Computed values

At the r²SCAN level, the neutral V_K defect (site 1 of 2) in CoK3N6O12 (Fm-3) (cell size N_atoms = 44) shows an average outward displacement of the defect's nearest neighbors of 0.006 angstrom and a max. displacement of host atoms of 0.033 angstrom.